Simulation summary

| compound | space group | method | resistivity times mean free path along worst axis [×10⁻¹⁶ Ω m²] |
|---|---|---|---|
| Hf4C2Te | R-3m, #166 | r²SCAN | 33.9 |
| La2AuGa | P4/mmm, #123 | r²SCAN | 15.6 |
| Ta2VRh9 | P4/mmm | r²SCAN | 13.1 |
| YPd15Sb4 | P4/mmm, #123 | r²SCAN | 58.2 |
| Ba2AuP3 | Fmmm, #69 | r²SCAN+rVV10 | 101 |
| Ba4InSn | C2/c | r²SCAN | 193 |
| Ta2VMo6 | C2/m, #12 | r²SCAN | 11.1 |
| YIr4Sn6 | I-42m, #121 | r²SCAN | 55.0 |
| Sr3Pd2Sn9 | Immm, #71 | r²SCAN | 23.1 |
| Sc6PS5 | C2/m, #12 | r²SCAN | 19.8 |
| Y4Pd2Zn | R-3m, #166 | r²SCAN | 19.6 |
| Li2YScAg2In2 | P-4m2, #115 | r²SCAN | 71.1 |
| Yb2Pt | Pnma, #62 | r²SCAN | 42.7 |
| CaAlAs | Cmcm, #63 | r²SCAN | 468 |
| Sr2CaAu4Sn3 | P-4m2, #115 | r²SCAN | 19.6 |
| CoSn-type NiIn | - | r²SCAN | 32.6 |